Formula & Symmetry & System & Functional & Remark & Result \\
\hline
Ta(CH3O)5 adsorbed on the Al-terminated Al3Ta(110) surface & - & - & detailed balance with unit sticking on rev-vdW-DF2 & this method missed its lab check on binding energies; some starts fell apart, so it may be short-lived & desorption rate constant at 200 °C, log10(k/s⁻¹) -14.8; desorption rate constant at 300 °C, log10(k/s⁻¹) -8.7; desorption rate constant at 400 °C, log10(k/s⁻¹) -4.4 \\
otherwise H-terminated Si(110) & - & reaction CH3* + H* → CH4(g) (recombinative desorption) at two bonded surface atoms (Si-CH3 and Si-H), 1.25 nm² surface cell & r2SCAN+rVV10 & this method missed its lab check on barriers & activation energy from the start of the reaction path 2.98 eV; reverse activation energy from the adsorbed products 1.13 eV \\
β-Si3N4 & P63/m, No. 176 & C_N, N 2c site on the threefold axis, -1 charge state, free-carrier scattering neglected, defect concentration 1 × 10²⁰ cm⁻³ & r2SCAN + T-matrix and Boltzmann transport & this method missed its lab check on dopants that give free carriers; the defect's scattering is probably a little low; the change in the bonds probably reaches beyond the atoms calculated; this method makes the pure crystal's conductivity far too high & average rate of phonon scattering by defects at 2 THz 0.090 ns⁻¹; average rate of phonon scattering by defects at 3 THz 0.66 ns⁻¹; average rate of phonon scattering by defects at 4 THz 1.7 ns⁻¹; average rate of phonon scattering by defects at 6 THz 18 ns⁻¹; average rate of phonon scattering by defects at 8 THz 23 ns⁻¹; average rate of phonon scattering by defects at 12 THz 21 ns⁻¹ \\
AlN(0001) slab in which three of every four top aluminum atoms carry NH2 and the fourth carries NH3 & - & reaction Mo(cht)(CO)3 → Mo(cht)(CO)2* + CO (Mo(cht)(CO)3 = tricarbonyl(cycloheptatriene)molybdenum), supercell area 1.00 nm², p_gas = 10 Pa & transition-state theory on r2SCAN+rVV10 & this method missed its lab check on sticking probabilities; the polar slab has an unscreened field & log₁₀ of the net reaction rate per surface site (s⁻¹) at 150 °C, side reactions ignored -14.1; log₁₀ of the net reaction rate per surface site (s⁻¹) at 250 °C, side reactions ignored -11.6; log₁₀ of the net reaction rate per surface site (s⁻¹) at 350 °C, side reactions ignored -9.9; log₁₀ of the net reaction rate per surface site (s⁻¹) at 450 °C, side reactions ignored -8.7 \\